compound	system	method	remark	elastic constant C44 [GPa]	elastic constant C55 [GPa]	elastic constant C66 [GPa]
polar orthorhombic (Pca21) ZrO2 with Ga on 9.38% of the cation sites and V on 9.38% of the cation sites	stress-free, one quasi-random Zr26Ga3V3O64 cell, single domain, axis 1 the long one and 3 along the polarization as counted from fluorite	r2SCAN	not checked against measurements; the polar phase is strongly distorted	69	30	67
polar o-Hf0.75Zr0.25O2 with 12.5% of the cations replaced by Gd and 3.12% of the O sites left vacant as compensation	stress-free, one quasi-random Hf21Zr7Gd4O62 cell, single domain, axis 1 the long one and 3 along the polarization as counted from fluorite	r2SCAN	not checked against measurements	77	60	100
polar o-ZrO2 with 12.5% of the cations replaced by Pr and 3.12% of the O sites left vacant as compensation	stress-free, one quasi-random Zr28Pr4O62 cell, single domain, axis 1 the long one and 3 along the polarization as counted from fluorite	HSE06	not checked against measurements; the polar phase is strongly distorted	68	53	74
polar orthorhombic (Pca21) HfO2 with Ho on 6.25% of the cation sites and compensating vacancies on 1.56% of the O sites	stress-free, one quasi-random Hf30Ho2O63 cell, single domain, axis 1 the long one and 3 along the polarization as counted from fluorite	HSE06	not checked against measurements	92	79	120
polar o-Hf0.75Zr0.25O2 with 3.12% of the cations replaced by Ca and 1.56% of the O sites left vacant as compensation	stress-free, one quasi-random Hf23Zr8CaO63 cell, single domain, axis 1 the long one and 3 along the polarization as counted from fluorite	r²SCAN+rVV10	not checked against measurements	91	88	124
polar orthorhombic (Pca21) Hf0.75Zr0.25O2 with Mg on 6.25% of the cation sites and compensating vacancies on 3.12% of the O sites	stress-free, one quasi-random Hf23Zr7Mg2O62 cell, single domain, axis 1 the long one and 3 along the polarization as counted from fluorite	r²SCAN+rVV10	not checked against measurements	80	82	109